Formula	Symmetry	Theory	Result	experiment
orthorhombic ZrTeSe$_2$	Pnma	hybrid DFT (HSE06)	calculated minimum direct band gap 0.78 eV; calculated electronic band gap E$_g$ with SOC included 0.55 eV	-
hexagonal AlScO$_3$	P6$_3$/mmc	hybrid DFT (HSE06)	calculated minimum direct band gap 6.29 eV	-
hexagonal BiNiY	P6$_3$mc	DFT (r2SCAN)	calculated minimum direct band gap 0.50 eV	-
tetragonal Bi$_2$Zn	P4$_1$2$_1$2	hybrid DFT (HSE06)	calculated minimum direct band gap 0.53 eV; density ρ 7.55 g/cm^3; energy relative to competing phases 68 meV per atom	-
alpha-PbO2-type GeO$_2$	-	hybrid DFT (HSE06)	calculated minimum direct band gap 3.98 eV	GeO2 (rutile, P42/mnm): band gap = 4.6 eV
rhombohedral CaTlF$_3$	R3c	HSEsol	calculated minimum direct band gap 5.50 eV; density ρ 5.81 g/cm^3; energy relative to competing phases 39 meV per atom	-
orthorhombic TiHfBi$_2$O$_7$	Imma	hybrid DFT (HSE06)	calculated minimum direct band gap 3.82 eV; calculated electronic band gap E$_g$ with SOC included 3.17 eV; density ρ 8.72 g/cm^3; energy relative to competing phases 70 meV per atom	-
MgAl2SiP4	P-42m	DFT (r2SCAN)	calculated minimum direct band gap 1.57 eV	-
Sr8BiSb3Se2	C2	hybrid DFT (HSE06)	calculated minimum direct band gap 1.64 eV	-
Na2AgAuS2	C2/m	r2SCANh	calculated minimum direct band gap 2.91 eV; density ρ 4.16 g/cm^3	-
orthorhombic U$_2$PdS$_4$	Fdd2	hybrid DFT (HSE06)	calculated minimum direct band gap 1.11 eV	-
triclinic Ga$_6$Mg$_5$O$_{14}$	P$\bar{1}$	HSEsol	calculated minimum direct band gap 4.83 eV; density ρ 5.20 g/cm^3; energy relative to competing phases 36 meV per atom	-